Calculated properties

Q: What does SCAN+rVV10 give for CsK4CuO2Se (P4/mmm)?
A: The calculated widest gap near the Fermi level is 1.405 eV and the calculated gap between filled and empty levels is 1.405 eV.

Task: estimate the HSE result for Ag4Ta3NbO12 (Im-3m).
Answer: formation energy -2.04 eV/atom

Q: What does SevenNet-0 (machine-learned potential) give for a neutral Ni vacancy defect (next to 2 Co and 10 Ni) in CoNi7 (Fm-3m) (32-site supercell, μ_Ni at the Ni-rich limit)?
A: The formation energy is 1.31 eV.

Q: What does r²SCAN give for a Mg atom occupying a Ga lattice site in In3Ga2AlSb6 (P2) (1 out of 4)?
A: The lattice constant a is 6.363 Å, the lattice constant b is 6.354 Å, the lattice constant c is 10.12 Å, the mean distance from the doped site to its 4 nearest neighbours is 2.790 Å and the change in volume per atom is 1.164 %.

Q: What does r2SCAN+rVV10 give for a (100)-oriented surface of Ir2Co (C2/m) (18.6 Å slab)?
A: The work function is 5.07 eV.

Q: What does GGA-PBEsol give for a (11-20)-oriented surface of CuInS2 (R3m) (9.7 Å slab)?
A: The ionization potential is 4.71 eV.
Experimentally, CuInS2 (I-42d) has an ionisation energy of 5.05 eV.

Task: estimate the r2SCAN+rVV10 result for GeSeTe (P2_1/m).
Answer: density of states within about 0.2 eV of the Fermi level 0.040 states/eV per atom

Q: What does GGA-PBEsol give for Cs4CdFeF8 (Cmmm)?
A: The magnetic moment is 0.29 μB/atom.